1. Li interstitial in a-MgSiO₃, charge +1, mean over cells' lowest sites: r2SCAN (remark: this method missed its lab check; a learned potential made the glass) d_NN of Li 1.88 angstrom
2. gas-phase abstraction Ir(acac)(CO)2 + NH2 → Ir(CH3C(O)CHC(CH2)O)(CO)2 + NH3, acac: acetylacetonate: transition-state theory with Eckart tunneling on PBE0-D3(BJ)//ωB97X-D3(BJ) (remark: not checked against measurements) log10 rate constant (cm3 molecule-1 s-1, 100 °C, high-P limit) -14.2, log10 rate constant (cm3 molecule-1 s-1, 200 °C, high-P limit) -14.0, log10 rate constant (cm3 molecule-1 s-1, 300 °C, high-P limit) -13.8, log10 rate constant (cm3 molecule-1 s-1, 400 °C, high-P limit) -13.7
3. isolated S adatom on an unsupported 1T-HfS₂ monolayer: r2SCAN+rVV10 (remark: one charge is never the lowest in HSE06 (negative U); such values missed their lab check) (2+/1+) thermodynamic transition level above the valence band edge -0.12 eV, (2+/1+) thermodynamic transition level below the conduction band edge 1.74 eV, absolute (+2/+1) transition level (vacuum level = 0) -6.82 eV, (1+/0) thermodynamic transition level above the valence band edge -0.19 eV, (1+/0) thermodynamic transition level below the conduction band edge 1.82 eV, absolute (+1/0) transition level (vacuum level = 0) -6.90 eV
4. diamond cubic Si [Fd-3m, no. 227], C–H defect pair (Cᵢ–Hᵢ), charge +1, Cs symmetry, local vibrational mode: the 3rd highest of 7, a bend or wag of H across its bond to C: r2SCAN mode kinetic energy fraction on the defect H 0.88, mode kinetic energy fraction on the defect C 0.10, angle of the mode eigenvector to a ⟨100⟩ axis at the defect's hydrogen atom 3 °
5. neutral Cl atom interacting with a neutral Sr atom in vacuum, lowest electronic state found, classical scattering by the repulsive part of the potential, by centre-of-mass energy: scalar-relativistic ωB97M-V (remark: not checked against measurements) momentum-transport cross section for collisions at 100 eV 4.28 Å², momentum-transport cross section for collisions at 300 eV 2.48 Å², momentum-transport cross section for collisions at 1000 eV 1.18 Å², momentum-transport cross section for collisions at 3000 eV 0.561 Å²
6. amorphous InGaZnO₄ cooled from the melt at 3 K/ps, In atom (bonded to 5 O; to 4 O without the defect; 3.47 Å from the defect) at an O vacancy (charge 0; the missing O was bonded to 3 Ga; nearest metals Ga at 1.7 Å, Ga at 1.9 Å, Ga at 2.4 Å, Ga at 2.8 Å and Zn at 3.3 Å): HSE06 on r2SCAN geometries (remark: such values missed their lab check, which had only other elements; a learned potential made the glass) ¹¹⁵In NMR quadrupolar coupling parameter C_Q 163 MHz
7. diamond (C), Si–vacancy defect pair (Si_C–V_C), in its lowest form at each charge: HSE06 minimum principal component of the elastic dipole tensor, charge state -1, Fermi level at the valence band maximum (positive for expansion) -21.6 eV, middle of the three eigenvalues of the elastic dipole P, charge state q = -1, Fermi level pinned at the VBM, P > 0 for expansion 21.2 eV, maximum principal elastic dipole, charge -1, E_F − E_VBM = 0 (positive for expansion) 27.1 eV
8. gaseous RuI(CO)3, name: tricarbonyliodoruthenium: ωB97M-V without VV10//ωB97X-D3(BJ) molecular dipole moment 3.16 D
9. B2 ScRu [Pm-3m], averaged over orientations, single crystal with fully diffuse surfaces: RPBE + a Boltzmann size-effect model (remark: not checked against measurements; its bulk resistivity comes from a calculation that missed its lab check) ρ(295 K) of a square wire, w = h = 5 nm 22.9 μΩ·cm, ρ(295 K) of a square wire, w = h = 10 nm 15.6 μΩ·cm, ρ(295 K) of a square wire, w = h = 20 nm 11.9 μΩ·cm, ρ(295 K) of a square wire, w = h = 50 nm 9.81 μΩ·cm
10. hydroxylated α-cristobalite SiO₂(101) (single silanols, 4.9 OH/nm²), surface O atom (bonded to H, and to C of the adsorbate; accepting an H bond from O, donating an H bond to O; 1.3 Å above the adsorbate-free surface's top heavy atom) beside reacted COF2 (turned into CHF2O2 (with OH from the slab, on Si)), coverage 0.61 per nm²: r2SCAN+rVV10 (remark: other products may be lower) r(O-H) 0.98 angstrom, substrate–adsorbate bond distance d(O–C) 1.35 angstrom, d(H···O) of the donated H-bond 1.80 angstrom, accepted H-bond length (H···acceptor, O donor) 2.09 angstrom
11. theta-Al₂O₃, N–vacancy defect pair (N_O–V_O), in its lowest form at each charge: r2SCAN (remark: its two charges lie on unlike sites or axes; not checked against measurements) (1+/1−) thermodynamic transition level above the valence band edge 3.11 eV, pressure coefficient of the (+1/-1) charge transition level with respect to the valence band edge -5 meV/GPa, pressure coefficient of the (+1/-1) transition level relative to the conduction band, as depth below the CBM 50 meV/GPa
12. F in place of O in a stack of (010) monoclinic HfO₂ between (001) TiN electrodes, 2.1 Å from the electrode's outer plane at interface 1, at a site bonded to 3 Hf + 1 Ti, 9.4×10¹³ per cm²: HSE06 (remark: one site in one model; includes another atom's leaving its site; includes a wider rearrangement of the stack; not checked against measurements) defect formation energy, E_F set by the metal electrode, μ from the total energies of the F₂ and O₂ molecules -0.41 eV